First-principles data

| Formula | Symmetry | System | Functional | Result |
|---|---|---|---|---|
| BaAs2Nb2O9 | I4/mmm, No. 139 | - | r2SCAN+D3(BJ) | median photon energy hν for optical transitions 6.005 eV |
| hexagonal lithium peroxide | P63/mmc, No. 194 | +0.75% axial strain in the [1-100] direction | TASK | median photon energy hν for optical transitions 12.68 eV |
| CuNaSe | Cmme, No. 67 | biaxially strained by +2% in the (001) plane | TM | median photon energy hν for optical transitions 4.512 eV; strain energy 3.506 meV/atom; average in-plane normal stress (+ tensile, − compressive) 0.688 GPa |
| NaBrF2 | R-3m, No. 166 | biaxially strained by -3.6% in the (0001) plane | r2SCAN | median photon energy hν for optical transitions 8.701 eV; strain energy 7.999 meV/atom; average in-plane normal stress (+ tensile, − compressive) -1.903 GPa |